Computed values

With DFT-r2SCAN, we obtain for the (116) surface of Pd19Tl5 (P4/mmm, tetragonal) a r2SCAN-calculated energy of nondissociative adsorption of H2O of -0.42 eV. Calculations on the (001) surface of W6GaSi (Pmma, orthorhombic) with DFT-r2SCAN yield a r2SCAN-calculated energy of nondissociative adsorption of H2O of -0.38 eV. Calculations on the (0001) surface of Ta6Au5C4 (P-3m1, trigonal) with DFT-r2SCAN yield a r2SCAN-calculated energy of nondissociative adsorption of H2O of -0.29 eV. With DFT-r2SCAN, we obtain for the (001) surface of Nb3Au (P4/mmm, tetragonal) a r2SCAN-calculated energy of nondissociative adsorption of H2O of -0.71 eV. With DFT-r2SCAN, we obtain for the (110) surface of Ni5Pd2 (Ibam, orthorhombic) a r2SCAN-calculated energy of nondissociative adsorption of H2O of -0.57 eV. Calculations on the (0001) surface of Hg5Zr11N7 (R3m, rhombohedral) with DFT-r2SCAN yield a r2SCAN-calculated energy of nondissociative adsorption of H2O of -0.27 eV. Calculations on the (112) surface of Cu6Sn5 (C2/c) with DFT-r2SCAN yield a r2SCAN-calculated energy of nondissociative adsorption of H2O of -0.33 eV. With DFT-r2SCAN, we obtain for the (001) surface of Ta3Co2Au3 (P4/mmm, tetragonal) a r2SCAN-calculated energy of nondissociative adsorption of H2O of -0.24 eV. Calculations on the (112) surface of FeNi6Al (P4/mmm, tetragonal) with DFT-r2SCAN yield a r2SCAN-calculated energy of nondissociative adsorption of H2O of -0.46 eV. With DFT-r2SCAN, we obtain for the (0001) surface of Ru2Pt (R-3m) a r2SCAN-calculated energy of nondissociative adsorption of H2O of -0.24 eV. With DFT-r2SCAN, we obtain for the (11-20) surface of Fe3Co2Al3 (R3m, rhombohedral) a r2SCAN-calculated energy of nondissociative adsorption of H2O of -0.55 eV. Calculations on the (001) surface of PbYBi10OSe8 (Cm) with DFT-r2SCAN yield a r2SCAN-calculated energy of nondissociative adsorption of H2O of -0.99 eV. Calculations on the (111) surface of L12 Pd3Au with DFT-r2SCAN yield a r2SCAN-calculated energy of nondissociative adsorption of H2O of -0.37 eV. Calculations on the (001) surface of Ta2RhAu (P4/nmm, tetragonal) with DFT-r2SCAN yield a r2SCAN-calculated energy of nondissociative adsorption of H2O of -0.26 eV. With DFT-r2SCAN, we obtain for the (100) surface of BaCa2Ru2O7 (Cmc21) a r2SCAN-calculated energy of nondissociative adsorption of H2O of -1.13 eV. Calculations on the (10-17) surface of CaSnAs2 (R-3m, rhombohedral) with DFT-r2SCAN yield a r2SCAN-calculated energy of nondissociative adsorption of H2O of -0.88 eV.